- a-SiO2, surface OH number density = 4.1 per nm², etch step (*O)3SiF + HCl(g) → (*O)2SiClF + *OH (HCl breaking the Si-O back bond), reactant-state bonds at one Si centre: r(Si–F) = 1.58 Å, r(Si–O) = 1.60/1.61/1.63 Å, cell area = 1.45 nm²: transition-state theory on ωB97M-V//r2SCAN+rVV10 (remark: r2SCAN+rVV10 missed its lab check on barriers; one patch of a glass that a learned potential made; one site of one small amorphous model; the reference surface relaxed to a lower form; the surface is metastable, as it has a lower form) log10 of the gas-surface reaction rate per open site in s⁻¹ at 1 Torr and 25 °C, gas phase as the initial state -17.0, log10 of the gas-surface reaction rate per open site in s⁻¹ at 1 Torr and 250 °C, gas phase as the initial state -8.8, log10 of the gas-surface reaction rate per open site in s⁻¹ at 1 Torr and 600 °C, gas phase as the initial state -4.3, log10 of the rate constant (s⁻¹) from the adsorbed state at 25 °C -10.9, log10 of the rate constant (s⁻¹) from the adsorbed state at 250 °C -1.0
- Si(001)-2x1:Cl containing one C atom in the subsurface position right below the reaction site, reaction H(g) + Cl* → HCl(g) (abstraction by a radical) at a surface Si atom, slab model with a 2.36 nm² lateral cell: transition-state theory on r2SCAN+rVV10 (remark: this method missed its lab check on barriers) common logarithm of the barrier-crossing frequency per free site, in s⁻¹, from the gas at 1 Torr and 400 °C 4.0, common logarithm of the barrier-crossing frequency per free site, in s⁻¹, from the gas at 1 Torr and 600 °C 4.5, common logarithm of the barrier-crossing frequency per free site, in s⁻¹, from the gas at 1 Torr and 800 °C 4.7, common logarithm of the barrier-crossing frequency per free site, in s⁻¹, from the gas at 1 Torr and 1000 °C 4.9
- Si0.5Ge0.5(100)(2×1) with one F per dimer atom, etch step F2(g) → F (on a further Ge) + F (on a further Si), with the surface's Si-Ge and Ge-F parted (the first reaction of F2 near the Si-Si back bond of (*Si)SiF3; once the site has reacted with 2 F2), one Si at the site coordinated before the step to Si at 2.34, 2.36 and 2.38 Å and Ge at 2.40 Å, 1.22 nm² simulation cell: transition-state theory on rev-vdW-DF2//r2SCAN+rVV10 (remark: r2SCAN+rVV10 missed its lab check on barriers; another bond may react more easily; one random arrangement of the alloy; the saddle may be that of another motion) log10 of the gas-surface reaction rate per open site in s⁻¹ at 1 Torr and 25 °C, gas phase as the initial state 3.8, log10 of the gas-surface reaction rate per open site in s⁻¹ at 1 Torr and 250 °C, gas phase as the initial state 3.6, log10 of the gas-surface reaction rate per open site in s⁻¹ at 1 Torr and 600 °C, gas phase as the initial state 3.6, log10 of the rate constant (s⁻¹) from the adsorbed state at 25 °C 11.6
- otherwise H-passivated Si(001)-2×1 surface with rebonded SB steps, reaction Ge2H6(g) → GeH3* + GeH3* (dissociative adsorption) at two neighbouring rebonded atoms at a step's foot (bare Si and bare Si), slab model with a 4.73 nm² lateral cell: transition-state theory on RPBE//r2SCAN+rVV10 (remark: r2SCAN+rVV10 missed its lab check on barriers) common logarithm of the barrier-crossing frequency per free site, in s⁻¹, from the gas at 1 Torr and 400 °C -3.3, common logarithm of the barrier-crossing frequency per free site, in s⁻¹, from the gas at 1 Torr and 600 °C -2.1, common logarithm of the barrier-crossing frequency per free site, in s⁻¹, from the gas at 1 Torr and 800 °C -1.3, common logarithm of the barrier-crossing frequency per free site, in s⁻¹, from the gas at 1 Torr and 1000 °C -0.8